Q: What does vdW-DF-C09 give for TaIrCuIn (F-43m)?
A: The min. optical phonon freq. at Γ (imag. as negative) is 116.9 cm-1.

Q: What does rVV10 give for monoclinic benzene (C6H6) (P21/c) (at 1 GPa)?
A: The min. optical phonon freq. at Γ (imag. as negative) is 48.94 cm-1.

Q: What does PET-MAD-S 1.6 (machine-learned potential) give for Nb8V (I4/mmm)?
A: The min. optical phonon freq. at Γ (imag. as negative) is 91.65 cm-1.

Q: What does PET-OMAD-S (machine-learned potential) give for Ca2Li5Al2 (P4/mmm)?
A: The min. optical phonon freq. at Γ (imag. as negative) is 54.36 cm-1.

Task: estimate the SevenNet-l3i5 (machine-learned potential) result for rhombohedral PtNi<sub>2</sub>Pb<sub>4</sub> (#166).
Answer: min. optical phonon freq. at Γ (imag. as negative) 43.92 cm-1

Task: estimate the LDA result for tetragonal In<sub>4</sub>GaP<sub>5</sub> (#82).
Answer: min. optical phonon freq. at Γ (imag. as negative) 77.62 cm-1

Q: What does MACE-MPA-0 (machine-learned potential) give for rhombohedral In<sub>2</sub>Al<sub>5</sub>P<sub>5</sub>N<sub>2</sub> (#160)?
A: The min. optical phonon freq. at Γ (imag. as negative) is 35.32 cm-1.

Task: estimate the PBEsol result for trigonal Na<sub>2</sub>LiCoH<sub>6</sub> (#164).
Answer: min. optical phonon freq. at Γ (imag. as negative) 141.8 cm-1

Task: estimate the r2SCAN result for delta-VPO<sub>5</sub> (uniaxial strain ∥ [001]: +2%, transverse dimensions constant).
Answer: min. optical phonon freq. at Γ (imag. as negative) 32.03 cm-1, mean electronic dielectric constant ε<sub>∞</sub> 3.818, isotropically averaged refractive index n(λ → ∞) 1.954 and birefringence (n<sub>e</sub> − n<sub>o</sub>) 0.179

Task: estimate the PBEsol result for Sc2MnAgC (P4/mmm) (remark: not the ground state; doubtful).
Answer: min. optical phonon freq. at Γ (imag. as negative) 87.35 cm-1

Q: What does PET-OMat-S (machine-learned potential) give for trigonal HfSi<sub>5</sub>CGe<sub>5</sub> (#156)?
A: The min. optical phonon freq. at Γ (imag. as negative) is -25.87 cm-1.

Task: estimate the PBEsol result for NaInS2 (R-3m).
Answer: min. optical phonon freq. at Γ (imag. as negative) 121.0 cm-1, mean electronic dielectric constant ε<sub>∞</sub> 6.009, isotropically averaged refractive index n(λ → ∞) 2.451 and birefringence (n<sub>e</sub> − n<sub>o</sub>) -0.361